## SnF₄ (001) surface, reaction Sn(OH)4* → Sn vacancy + Sn(OH)4(g) at a top Sn atom (originally bonded to 6 F), 1.65 nm² cell
rev-vdW-DF2//r²SCAN+rVV10 results
remark: not checked against measurements; a state is an ion pair, not a neutral adsorbed molecule
etch product desorption energy: 4.75 eV

## single MoS₂ sheet, one impact of a neutral 25 eV Ne atom, incident along the normal, aimed at a point 0.1 Å from the highest Mo atom, on a line that passes 1.77 Å from S at the top and 1.80 Å from S at the top, slab at 0 K, depths below the host's highest atom, negative above it
r²SCAN molecular dynamics results
remark: one trajectory, not a mean
E_kin of the projectile at 0.8 fs: 25.01 eV
E_kin of the projectile at 5 fs: 24.76 eV
E_kin of the projectile at 9.3 fs: 23.29 eV
E_kin of the projectile at 13.8 fs: 18.57 eV
E_kin of the projectile at 19.2 fs: 9.96 eV
E_kin of the projectile at 24.5 fs: 0.08 eV